{"formula": "(110)-oriented YbNi4Au surface", "sg": "F-43m", "case": "terminated by half a layer of Ni, with YbNi2Au beneath", "xc": "r2SCAN meta-GGA", "shift of the outer Ni atoms toward the vacuum, relative to the slab midplane [Å]": -0.20}
{"formula": "(101)-oriented LaAu2GaSn surface", "sg": "P4/nmm", "case": "terminated by half a layer of La, with AuGa beneath", "xc": "r2SCAN meta-GGA", "shift of the outer La atoms toward the vacuum, relative to the slab midplane [Å]": -0.30}
{"formula": "CaC2 (calcium acetylide)", "sg": "I4/mmm", "case": "(310) face, terminated by half a layer of CaC2, with CaC2 beneath", "xc": "r2SCAN meta-GGA", "shift of the outer C atoms toward the vacuum, relative to the slab midplane [Å]": 0.08, "shift of the outer Ca atoms toward the vacuum, relative to the slab midplane [Å]": -0.15}
{"formula": "La3Nb2N6", "sg": "I4/mmm", "case": "(103) surface, ending in La over 2 N", "xc": "r2SCAN meta-GGA", "shift of the outer La atoms toward the vacuum, relative to the slab midplane [Å]": -0.18}